{"compound": "cubic diamond (carbon)", "system": "La at a substitutional site, 1×10²⁰ cm⁻³ of defects in the +1 charge state, neglecting phonon-carrier scattering", "method": "r²SCAN + T-matrix and Boltzmann transport", "remark": "this method missed its lab check on dopants that give free carriers", "mean phonon-defect scattering rate from the mass change alone (4 THz) [ns⁻¹]": 10, "mean phonon-defect scattering rate from the mass change alone (6 THz) [ns⁻¹]": 290, "mean phonon-defect scattering rate from the mass change alone (8 THz) [ns⁻¹]": 620, "mean phonon-defect scattering rate from the mass change alone (12 THz) [ns⁻¹]": 91, "mean phonon-defect scattering rate from the mass change alone (16 THz) [ns⁻¹]": 57, "mean phonon-defect scattering rate from the mass change alone (24 THz) [ns⁻¹]": 76}
{"compound": "gallium mononitride", "system": "P on the Ga site, 1×10²⁰ cm⁻³ of defects in the +2 charge state, neglecting phonon-carrier scattering", "method": "HSE06 (partly with r²SCAN force constants) + T-matrix and Boltzmann transport", "remark": "the same calculation in r2SCAN missed its lab check on dopants that give free carriers", "mean phonon-defect scattering rate from the mass change alone (1 THz) [ns⁻¹]": 0.013, "mean phonon-defect scattering rate from the mass change alone (1.5 THz) [ns⁻¹]": 0.065, "mean phonon-defect scattering rate from the mass change alone (2 THz) [ns⁻¹]": 0.20, "mean phonon-defect scattering rate from the mass change alone (3 THz) [ns⁻¹]": 1.0, "mean phonon-defect scattering rate from the mass change alone (4 THz) [ns⁻¹]": 3.7, "mean phonon-defect scattering rate from the mass change alone (6 THz) [ns⁻¹]": 30}
{"compound": "4H-carborundum", "space_group": "P6_3mc, #186", "system": "Cr on the C site, 4H, C(k) site, q = +1, 3 unpaired electrons, off-center Cr resembling an interstitial-vacancy pair, phonon-carrier scattering neglected, defect concentration 1×10²⁰ cm⁻³", "method": "HSE06 (partly with r²SCAN force constants) + T-matrix and Boltzmann transport", "remark": "the same calculation in r2SCAN missed its lab check on dopants that give free carriers; leaves out scattering by the defect's spin or reorientation; from a small supercell, whose images affect the defect strongly", "mean phonon-defect scattering rate from the mass change alone (2 THz) [ns⁻¹]": 0.16, "mean phonon-defect scattering rate from the mass change alone (3 THz) [ns⁻¹]": 0.93, "mean phonon-defect scattering rate from the mass change alone (4 THz) [ns⁻¹]": 3.7, "mean phonon-defect scattering rate from the mass change alone (6 THz) [ns⁻¹]": 44, "mean phonon-defect scattering rate from the mass change alone (8 THz) [ns⁻¹]": 110, "mean phonon-defect scattering rate from the mass change alone (12 THz) [ns⁻¹]": 45}
{"compound": "zinc-blende AlAs", "space_group": "F-43m", "system": "Ta on Al's site, neutral, 2 unpaired electrons, 1e20 defects/cm³", "method": "HSE06 (partly with r²SCAN force constants) + T-matrix and Boltzmann transport", "remark": "the same calculation in r2SCAN missed its lab check; leaves out scattering by the defect's spin or reorientation", "mean phonon-defect scattering rate from the mass change alone (0.5 THz) [ns⁻¹]": 0.074, "mean phonon-defect scattering rate from the mass change alone (1 THz) [ns⁻¹]": 1.9, "mean phonon-defect scattering rate from the mass change alone (1.5 THz) [ns⁻¹]": 28, "mean phonon-defect scattering rate from the mass change alone (2 THz) [ns⁻¹]": 200, "mean phonon-defect scattering rate from the mass change alone (3 THz) [ns⁻¹]": 45, "mean phonon-defect scattering rate from the mass change alone (4 THz) [ns⁻¹]": 41}
{"compound": "monoclinic gallium sesquioxide", "system": "As on the O site, threefold-coordinated O site with two tetrahedral Ga neighbors, -1 charge state, As displaced off-site, free-carrier scattering neglected, defect concentration 1×10²⁰ cm⁻³", "method": "r²SCAN + T-matrix and Boltzmann transport", "remark": "this method missed its lab check on dopants that give free carriers; the longest shear waves are probably too slow", "mean phonon-defect scattering rate from the mass change alone (1 THz) [ns⁻¹]": 0.058}
{"compound": "α-aluminum(III) oxide", "space_group": "R-3c, #167", "system": "Ge on the Al site, 1×10²⁰ cm⁻³ of defects in the -1 charge state, neglecting phonon-carrier scattering", "method": "HSE06 (partly with r²SCAN force constants) + T-matrix and Boltzmann transport", "remark": "the same calculation in r2SCAN missed its lab check on dopants that give free carriers", "mean phonon-defect scattering rate from the mass change alone (2 THz) [ns⁻¹]": 0.25, "mean phonon-defect scattering rate from the mass change alone (3 THz) [ns⁻¹]": 1.7, "mean phonon-defect scattering rate from the mass change alone (4 THz) [ns⁻¹]": 8.5, "mean phonon-defect scattering rate from the mass change alone (6 THz) [ns⁻¹]": 140, "mean phonon-defect scattering rate from the mass change alone (8 THz) [ns⁻¹]": 84, "mean phonon-defect scattering rate from the mass change alone (12 THz) [ns⁻¹]": 38}
{"compound": "magnesium monoxide", "system": "Sb on the Mg site, 1×10²⁰ cm⁻³ of defects in the +3 charge state, neglecting phonon-carrier scattering", "method": "r²SCAN + T-matrix and Boltzmann transport", "remark": "this method missed its lab check on dopants that give free carriers", "mean phonon-defect scattering rate from the mass change alone (2 THz) [ns⁻¹]": 2.4, "mean phonon-defect scattering rate from the mass change alone (3 THz) [ns⁻¹]": 32, "mean phonon-defect scattering rate from the mass change alone (4 THz) [ns⁻¹]": 400, "mean phonon-defect scattering rate from the mass change alone (6 THz) [ns⁻¹]": 68, "mean phonon-defect scattering rate from the mass change alone (8 THz) [ns⁻¹]": 29, "mean phonon-defect scattering rate from the mass change alone (12 THz) [ns⁻¹]": 21}
{"compound": "zinc-blende InAs", "space_group": "F-43m", "system": "B on In's site, neutral, 1e20 defects/cm³", "method": "r²SCAN + T-matrix and Boltzmann transport", "remark": "this method missed its lab check; the host's gap nearly or wholly closes in this functional", "mean phonon-defect scattering rate from the mass change alone (0.5 THz) [ns⁻¹]": 0.049, "mean phonon-defect scattering rate from the mass change alone (1 THz) [ns⁻¹]": 0.97, "mean phonon-defect scattering rate from the mass change alone (1.5 THz) [ns⁻¹]": 8.7, "mean phonon-defect scattering rate from the mass change alone (2 THz) [ns⁻¹]": 47}